Computed values

Formula & Space group & System & Functional & Remark & Substitution energy [eV] \\
\hline
KNa4I5 & Immm & Cs substituting for K, 1 in 5 & r²SCAN & - & 0.30 \\
Ga2CuPtY & P4/nmm & Sc-for-Y substitution, sublattice concentration 1/6 & vdW-DF2 & doubtful: it includes the strain energy of another functional's geometry & 0.80 \\
stannite-type ZnCu2GeTe4 & - & Si-for-Ge substitution, sublattice concentration 1/4 & HSE & doubtful: it includes the strain energy of another functional's geometry & -0.07 \\
ordered Sn0.25Ge0.5625Si0.1875 & P1 & In-for-Ge substitution (site 7 of 9), sublattice concentration 1/18 & r2SCAN+rVV10 & doubtful & 0.52 \\
HInO2 & P2_13 & Cd-for-In substitution, sublattice concentration 1/8 & GAM & - & 2.71 \\
Nb3S & C2 & N-for-S substitution, sublattice concentration 1/8 & PET-OMat-S (machine-learned potential) & - & 1.05 \\
TiNbWAl5 & P4/mmm & Fe substituting for W, 1 in 4 & HSE & - & -1.23 \\
TiPtTe4 & P-3m1 & Bi substituting for Pt, 1 in 4 & PET-OMat-S (machine-learned potential) & doubtful: it includes the strain energy of another functional's geometry & 2.03 \\
SnZnCu2O4 & C2/m & Cd-for-Zn substitution, sublattice concentration 1/4 & WC & doubtful: it includes the strain energy of another functional's geometry & 0.92 \\
γ-manganese tetraphosphide & - & As-for-P substitution (site 8 of 8), sublattice concentration 1/32 & r2SCAN+rVV10 & - & 0.73 \\
YNi2GeP & I4mm & As substituting for Ge, 1 in 5 & r2SCAN+rVV10 & - & -0.24 \\
Mg3ZnO4 & P-43m & N substituting for O, 1 in 16 & N12 & - & 6.03 \\